Calculations on the gas-phase oxidative addition MoCp2 + SiH2Cl2 → MoH(SiHCl2)Cp2 with PBE0-D3(BJ)//ωB97X-D3(BJ) (remark: the same calculation in ωB97M-V missed its lab check on activation energies) yield a ΔH‡ (298 K, triplet path, vs. separated reactants) of -9.6 kJ/mol.
With PBE0-D3(BJ)//ωB97X-D3(BJ), we obtain for the gas-phase reaction of IrF$_6$ with HN(CH$_3$)$_2$ to form Ir(N(CH$_3$)$_2$)F$_5$ by proton transfer and HF elimination (remark: the same calculation in ωB97M-V missed its lab check on activation energies; strong spin-orbit coupling is left out) an activation enthalpy ΔH‡ at 298 K (quartet pathway, relative to isolated reactants) of 27.0 kJ/mol.
With r2SCAN-D4//PBE0-D3(BJ), we obtain for the gas-phase reaction VMe4 + NH3 → VMe3(NH2) + CH4 (remark: not checked against measurements; the barrier from the reactants' complex may be much higher) a one-step activation enthalpy at 298 K relative to the separated reactants of 55.9 kJ/mol.
Calculations on the gas-phase reaction ZnMe(OEt) → ZnMe(OH) + C2H4 with ωB97M(2)//PBE0-D3(BJ) (remark: not checked against measurements) yield a single-step barrier height in enthalpy at 298 K of 253.3 kJ/mol.
With rev-vdW-DF2//PBE0-D3(BJ), we obtain for the gas-phase reaction Al(dmap)Cl2 → Al(CH3)Cl2 + CH3N(CH3)CH2CHO (dmap: 1-dimethylamino-2-propoxide) (remark: the same calculation in ωB97M-V missed its lab check on main-group barriers; the saddle lies below the separated products) an activation enthalpy of an individual reaction step at 298 K of 260.2 kJ/mol.
With ωB97M-V//PBE0-D3(BJ), we obtain for the gas-phase reaction ZnI2 + HF → ZnFI + HI (remark: not checked against measurements; the saddle lies below the separated products; the barrier from the reactants' complex may be much higher) a one-step activation enthalpy at 298 K relative to the separated reactants of 61.5 kJ/mol, a ΔG‡ (298 K, 1 bar), one step, relative to separated reactants of 95 kJ/mol, a ΔG‡ (500 K, 1 bar), one step, relative to separated reactants of 118 kJ/mol and a ΔG‡ (700 K, 1 bar), one step, relative to separated reactants of 140 kJ/mol.
Calculations on the gas-phase reaction Al(N(CH3)2)(C2H5)2 → AlH(N(CH3)2)(C2H5) + C2H4 with PBE0-D3(BJ) (remark: the same calculation in ωB97M-V missed its lab check on main-group barriers) yield an activation enthalpy of an individual reaction step at 298 K of 152.5 kJ/mol and an activation entropy at 298 K and 1 bar (one step) of -9 J/(mol K).
Calculations on the gas-phase reaction Zr(OiPr)4 → Zr(OH)(OiPr)3 + propene with ωB97M-V//PBE0-D3(BJ) (remark: not checked against measurements) yield a single-step barrier height in enthalpy at 298 K of 268.8 kJ/mol, a ΔG^‡ for one step at 298 K, 1 bar of 268 kJ/mol, a ΔG^‡ for one step at 500 K, 1 bar of 267 kJ/mol and a ΔG^‡ for one step at 700 K, 1 bar of 266 kJ/mol.
Calculations on the gas-phase silylation Sc(MeCp)3 + SiH4 → Sc(MeCp)2(SiH3) + MeCpH (MeCpH: 1-methylcyclopentadiene) with PW6B95-D3(BJ)//ωB97X-D3(BJ) (remark: not checked against measurements; the saddle lies below the separated products) yield an enthalpy barrier at 298 K with respect to the free reactants on the singlet potential energy surface of 91.5 kJ/mol.
Calculations on the gas-phase abstraction Nb((CH3)3CN)(N(CH3)2)3 + H → Nb(CH3C(CH2)(CH3)N)(N(CH3)2)3 + H2 with PBE0-D3(BJ)//ωB97X-D3(BJ) (remark: the same calculation in ωB97M-V missed its lab check on activation energies) yield an activation enthalpy at 298 K relative to the separated reactants on the doublet surface of 28.1 kJ/mol.
Calculations on the vapor-phase abstraction reaction of TaBr$_5$ with hydrogen atoms producing TaBr$_4$ and HBr with PBE0-D3(BJ)//ωB97X-D3(BJ) (remark: the same calculation in ωB97M-V missed its lab check on activation energies; strong spin-orbit coupling is left out) yield an activation enthalpy at 298 K relative to the separated reactants on the doublet surface of -2.2 kJ/mol.
Calculations on the gas-phase silylation GeH4 + SiH4 → GeH3SiH3 + H2 with CCSD(T)//ωB97X-D3(BJ) (remark: not checked against measurements; its basis overbinds saddles with such heavy atoms, so the barrier is probably too low) yield an enthalpy barrier at 298 K with respect to the free reactants on the singlet potential energy surface of 299.8 kJ/mol.